DFT results

According to HSE06, MgRuIn (Pmmm) has a ΔH$_{f}$ of -0.12 eV/atom.